Calculated properties

HSE06 gives the (001) surface of PtCuZn3 (space group C2/c) (8.7 Å film) a theoretical VBM–CBM gap of 0.00 eV.
r2SCAN gives ordered Ga0.5Al0.5Se0.5S0.5 (space group P-3m1) a direction-averaged hole mass mh (harmonic mean) of 0.539 m_0.
PBEsol predicts that Ba3GeO (space group I4/mcm) has an enthalpy of formation of -1.37 eV atom⁻¹.
PBEsol gives Ge1 Rh5 Si2 (space group Pbam) a density of electronic states g(E) within roughly 0.4 eV on either side of the Fermi level of 0.489 states/eV per atom, an ω_max(Γ) of the simulation cell of 383.9 cm-1 and an energy relative to the composition-weighted average of Rh5Si3 and Rh5Ge3 in their Pbam forms of 22.73 meV/atom.
LDA gives Pt substituting for Ni (site 1 of 3) in Fe3Co4Ni5 (space group P2/m) (1 in 10) a density of electronic states g(E) within roughly 0.4 eV on either side of the Fermi level of 0.983 states/eV per atom, a spin polarisation near the Fermi level of -42.12 %, a total magnetization of the cell of 34.58 μ_B and a highest spin moment of any atom of 2.671 μ_B.
SevenNet-0 (machine-learned potential) gives the (10-11) face of In2 Mg7 (space group P-31m) (d_slab = 8.1 Å) an E_surf of 0.52 J/m2.
HSE06 gives the (10-10) face of Al1 As3 In2 (space group P-3m1) (d_slab = 10.2 Å) a density of electronic states g(E) within roughly 0.2 eV on either side of the Fermi level of 0.248 states/eV per atom.
HSE06 predicts that the (010) face of As1 Fr1 Li2 (space group Pmmn) (d_slab = 17.6 Å) has a theoretical VBM–CBM gap of 1.03 eV.
PBEsol gives Mg1 Pb4 S1 Se4 (space group I4) a theoretical VBM–CBM gap of 0.76 eV.
HISS predicts that a nanosheet of Te5 Ti1 (space group Cmcm) (2 layers thick) (remark: doubtful) has a work function of 4.40 eV.
PBEsol gives Co1 V1 (space group Pm-3m) a density of electronic states g(E) within roughly 0.4 eV on either side of the Fermi level of 1.216 states/eV per atom, a spin polarisation near the Fermi level of 44.87 % and a highest spin moment of any atom of 1.225 μ_B.
PBEsol gives Sn5CdTe3Se3 (space group P1) an average volume per atom of 28.2 Å3/atom.
PBEsol predicts that a neutral nitrogen vacancy (next to 3 In and 1 Sc) in Al1 In1 N3 Sc1 (space group P3m1) (periodic cell with 48 atoms) (remark: doubtful: the moment doesn't fit the electron count, so bands are partly filled on this k-mesh) has a total magnetization of the cell of 0.778 μ_B and a highest spin moment of any atom of 0.070 μ_B.
HSE06 predicts that Ca4 O13 S1 Ta4 (space group Pmma) (dopants far apart) has a theoretical largest energy gap near the Fermi level of 2.348 eV, a theoretical energy separation between the highest filled and lowest empty states of 2.348 eV and an energy change ΔE on forming the pair from isolated defects of 0.445 eV.
PBEsol gives arsenic replacing tin in C1 Fe3 Sn1 (space group Pm-3m) (substitution level 1/8) a lattice constant a of 3.771 Å, an average of the 12 shortest interatomic distances from the doping site of 2.596 Å and a per-atom volume change ΔV/V0 of -0.900 %.
r2SCAN predicts that the (100) face of Al1 B1 Cu2 S4 (space group I-4) (d_slab = 7.6 Å) has an E_surf of 1.22 J/m2.
r2SCAN predicts that Cl6 Hg1 Pd1 Tl2 (space group C2/m) has a lattice constant a of 11.70 Å, a lattice constant b of 6.921 Å and a length of lattice vector c of 8.014 Å.
r2SCAN predicts that iridium replacing nickel (site 1 of 2) in La438 (space group Fmmm) (substitution level 1/6) has a density of electronic states g(E) within roughly 0.4 eV on either side of the Fermi level of 0.288 states/eV per atom, a spin polarisation near the Fermi level of -49.43 %, a total magnetization of the cell of 4.114 μ_B and a highest spin moment of any atom of 1.091 μ_B.
PBEsol predicts that Sn substituting for Ga (site 1 of 2) in Mg3Ga2Si3N8 (space group P-4) (1 in 4) has a substitution energy E_sub of 2.93 eV.
PBEsol predicts that the (010) face of ordered In0.25Ga0.75P0.25As0.75 (space group P1) (d_slab = 6.0 Å) has an electron affinity of 4.82 eV.
r2SCAN predicts that a film, in (100) orientation, of Ni1 Ru3 Y4 (≈7-Å-thick layer, film plane {110} in the underlying cubic frame, outermost Ni exchanged for Co) has a net magnetization of 0.31 Bohr magnetons per atom.
optB88-vdW gives In1 Ru2 Zn11 (space group P1) (closely spaced impurity pair) (remark: doubtful: it includes the strain energy of another functional's geometry) an energy change ΔE on forming the pair from isolated defects of 0.015 eV.
r2SCAN+D3(BJ)-ATM predicts that the (11-20) surface of TiNbMo4Ru2 (space group R-3m) (8.8 Å film) has a work function of 4.58 eV.
r2SCAN+rVV10 gives the (10-10) face of Ge7 Nb10 (space group P-31m) (d_slab = 13.4 Å) (remark: doubtful: it includes the strain energy of another functional's geometry) an E_surf of 2.25 J/m2.
HSE06 predicts that the (001) surface of NbO2 (space group P21/c) (5.1 Å film) has a theoretical minimum direct energy gap of 1.435 eV.
PBEsol gives a neutral As vacancy (site 6 of 7) in Ga3Al4As7 (space group Cm) (28-atom cell) (remark: doubtful) a total magnetization of the cell of 0.481 μ_B and a highest spin moment of any atom of 0.069 μ_B.
HISS gives titanium replacing yttrium in Ag2 Si2 Y1 (space group I4/mmm) (substitution level 1/5) a density of electronic states g(E) within roughly 0.4 eV on either side of the Fermi level of 0.180 states/eV per atom, a spin polarisation near the Fermi level of 1.45 % and a highest spin moment of any atom of 1.216 μ_B.
PBEsol gives the (101) face of Cu1 Y3 Zn2 (space group P4/mmm) (d_slab = 13.2 Å) a work function of 3.40 eV.
HSE06 gives a film, in (100) orientation, of Ag5 In1 Sr1 (~7 Å thick) a theoretical VBM–CBM gap of 0.00 eV.
r2SCAN predicts that bismuth replacing scandium (site 1 of 3) in S8 Sc5 Y3 (space group R-3m) (substitution level 1/10) has a lattice constant a of 7.753 Å, a length of lattice vector c of 18.48 Å and a per-atom volume change ΔV/V0 of 4.753 %.
PBEsol predicts that hydrogen replacing oxygen in gadolinium vanadate (space group I4_1/amd) (substitution level 1/24) has a lattice constant a of 7.174 Å, a length of lattice vector c of 6.313 Å, an average distance from the dopant site to its nearest neighbor of 1.709 Å and a per-atom volume change ΔV/V0 of -0.036 %.
HSE06 predicts that the (110) surface of VPt4Pd2 (space group C2/m) (7.0 Å film) (remark: doubtful: it includes the strain energy of another functional's geometry) has an E_surf of 1.74 J/m2.